Within DD-PBE0 on HSE06 geometries, a complex of a Ba substitutional on Hf and a W substitutional on Hf (Ba_Hf–W_Hf) in monoclinic HfO2 (charge +1, spin 1/2, about C1 symmetry, nucleus: W with 7 O at 1.79 to 2.25 Å, part of the defect, 4.68 Å from the atom with the most spin) (remark: transition-metal guests' couplings missed their lab check; a lower, rearranged state exists; the isotropic part lacks core polarization) is found to have an axial part b of the tungsten-183 hyperfine interaction (A∥ = a_iso + 2b) of 0.04 MHz. Within r²SCAN+rVV10//rev-vdW-DF2, BH3* + F* → BH2* + HF* on Ru(0001) predosed to 11.8 F per nm² (1.02 nm² cell) (remark: the same calculation in rev-vdW-DF2 missed its lab check on clean surfaces' barriers; only an estimate, as no saddle converged) is found to have an activation energy relative to the separately adsorbed reactants of 1.11 eV. A complex of an Y substitutional on Al and a Zn substitutional on Al (Y_Al–Zn_Al) in α-Al2O3 (space group R-3c, No. 167) (charge +2, spin 3/2, about C1 symmetry, nucleus: O with 3 Al at 1.87 to 2.01 Å, 4.75 Å from the atom with the most spin) was studied in HSE06 (remark: the ground state is unsure), where its ¹⁷O A-tensor eigenvalue of smallest magnitude equals 20.9 MHz, its ¹⁷O A-tensor eigenvalue of intermediate magnitude equals 21.0 MHz, its principal component of A(¹⁷O) with the largest absolute value equals -86.3 MHz and its core spin-polarisation contribution to A_iso(¹⁷O) equals 30.1 MHz. The etch step (*O)3Si(NH2) + H2O(g) → (*O)3Si(OH) + NH3(g) (H2O replacing NH2) on α-cristobalite SiO2(101) with 4.9 NH2 per nm² (1.63 nm² cell) was studied in r²SCAN+rVV10 (remark: not checked against measurements; the surface is metastable, as it has a lower form), where its binding energy of the reactant to the surface (negative if bound) equals -0.58 eV, its net energy change from isolated reactants to isolated products equals -0.37 eV, its reaction energy E_rxn (separated reactants to separated products, best of the sites sampled) equals -0.58 eV and its reaction energy ΔE_r (free reactants to adsorbed products, desorption excluded) equals -0.67 eV.